Computed values

Q: What does PBEsol on r2SCAN geometries give for Ti diffusing by the vacancy mechanism in Au [Fm-3m] (substituting for Au, as a complex with a vacant Au site) (remark: not checked against measurements; sensitive to the numerical settings; a moment differs between the k-meshes)?
A: The barrier to long-range 3D migration is 1.28 eV.

Q: What does PBEsol on r2SCAN geometries give for Ni migration by the vacancy mechanism in RuTi [Pm-3m] (on Ti's site, paired with a vacancy of Ti) (remark: not checked against measurements; an upper bound; activation energies built on it missed their lab check)?
A: The barrier to long-range 3D migration is 2.65 eV and the highest saddle-point energy for solute jumps, relative to the most stable solute–vacancy pair is 2.30 eV.

Task: estimate the HSE result for Ge-vacancy-assisted migration of Ge-site Sn in rutile GeO2 [P4_2/mnm] (path: the lowest for long-range travel along one line, charge -4) (remark: not checked against measurements).
Answer: migration barrier 3.06 eV

Q: What does optB86b-vdW on r2SCAN geometries give for Fe interstitial migration in Mo2C [Pbcn] (a < c < b) (remark: not checked against measurements)?
A: The in-plane migration barrier, (010) plane is 0.81 eV, the barrier to long-range 3D migration is 1.11 eV and the highest saddle-point energy along the Fe diffusion path relative to bulk Fe is 4.32 eV.